Computed values

Q: What does Stillinger-Weber (force field) give for ordered Cd0.6Hg0.2Zn0.2Te (Cm)?
A: The average volume per atom is 32.7 Å^3/atom.